Simulation summary

| formula | space group | case | theory | calculated band gap [eV] | measured |
|---|---|---|---|---|---|
| Al₄GaAs₅ | Imm2 | - | PBEsol | 1.33 | - |
| H₂CdGeO₄ | Pm | +0.5% biaxial strain in the (001) plane | HSE06@PBE | 2.98 | - |
| hexagonal yttrium orthoaluminate | P6₃/mmc | - | r²SCAN+rVV10 | 4.15 | - |
| ZnMgSSe | P3m1 | - | GW (G0W0@PBE) | 2.85 | - |
| MnCuO₂ | P-1 | at 10 GPa | LAK | 0.72 | - |
| SnBaGe₂O₇ | Imma | - | PBE0 | 3.24 | - |
| HZO | Pc | - | HSE06@PBE | 6.01 | - |
| silica | I4₁/amd | - | HSE06@PBE | 8.17 | SiO2 (phase not stated): band gap = 9.0 eV (300 K) |
| YGa2AlN4 | Pm | - | HSE06@PBE | 2.53 | - |
| Hf₂PbSiO₈ | P2 | - | LDA | 1.95 | - |
| In6NP3Sb2 | P3m1 | - | PBE | 0.00 | - |
| half-Heusler BiCuMg | - | +1.5% biaxial strain in the (110) plane | PW91 | 0.00 | - |